Relaxed structures from a DFT study of O2 adsorbed on Ru(0001) precovered with 2.0 CH2CHCHCH2 per nm²

They can include metastable forms and reference structures, such as a clean host or a free molecule. Learned potentials proposed many of the starting structures, and made any amorphous part.

A slab (C8H12O2Ru64), relaxed in rev-vdW-DF2 with the first 32 atoms held:
86
Lattice="10.8425 0 0 -5.4212 9.3898 0 0 0 22.5" pbc="T T F"
Ru 0 1.565 6
Ru 2.711 1.565 6
Ru 5.421 1.565 6
Ru 8.132 1.565 6
Ru -1.355 3.912 6
Ru 1.355 3.912 6
Ru 4.066 3.912 6
Ru 6.777 3.912 6
Ru -2.711 6.26 6
Ru 0 6.26 6
Ru 2.711 6.26 6
Ru 5.421 6.26 6
Ru -4.066 8.607 6
Ru -1.355 8.607 6
Ru 1.355 8.607 6
Ru 4.066 8.607 6
Ru 1.355 0.783 8.138
Ru 4.066 0.783 8.138
Ru 6.777 0.783 8.138
Ru 9.487 0.783 8.138
Ru 0 3.13 8.138
Ru 2.711 3.13 8.138
Ru 5.421 3.13 8.138
Ru 8.132 3.13 8.138
Ru -1.355 5.477 8.138
Ru 1.355 5.477 8.138
Ru 4.066 5.477 8.138
Ru 6.777 5.477 8.138
Ru -2.711 7.825 8.138
Ru 0 7.825 8.138
Ru 2.711 7.825 8.138
Ru 5.421 7.825 8.138
Ru 4.05 3.917 10.234
Ru 0.015 1.56 10.263
Ru 2.729 1.562 10.285
Ru 5.44 1.558 10.251
Ru 8.137 1.554 10.283
Ru -1.34 3.901 10.261
Ru 1.351 3.912 10.283
Ru 6.777 3.904 10.265
Ru -2.705 6.261 10.258
Ru 0.012 6.252 10.279
Ru 2.718 6.256 10.275
Ru 5.417 6.262 10.281
Ru -4.064 8.604 10.259
Ru -1.346 8.604 10.273
Ru 1.366 8.602 10.273
Ru 4.071 8.606 10.261
Ru 6.771 0.728 12.335
Ru 1.392 0.766 12.322
Ru 2.702 3.139 12.339
Ru 8.139 3.176 12.328
Ru 1.352 5.488 12.328
Ru 4.051 5.474 12.334
Ru 6.823 5.464 12.326
Ru -2.678 7.824 12.303
Ru 0.021 7.785 12.318
Ru 2.683 7.792 12.319
Ru 4.079 0.734 12.412
Ru 9.466 0.791 12.397
Ru 0.032 3.117 12.354
Ru 5.408 3.111 12.363
Ru -1.371 5.484 12.358
Ru 5.442 7.805 12.39
O 8.079 4.726 13.862
C 4.195 3.69 14.178
C -1.138 2.081 14.26
C -5.305 9.277 14.312
H 1.077 0.475 14.351
C 5.218 1.394 14.437
H -0.15 2.627 14.366
H 3.174 3.256 14.381
C 9.759 0.664 14.527
C 5.337 2.843 14.471
C 4.002 0.654 14.595
H 6.164 0.845 14.621
H 4.24 4.72 14.582
C 5.649 7.868 14.564
H 8.91 2.653 14.759
H -4.223 7.479 14.89
H 3.141 1.189 15.005
H 6.218 3.29 14.955
H -1.325 9.015 14.951
H 8.937 0.193 15.075
H 4.795 7.384 15.051
O 7.952 4.606 15.211
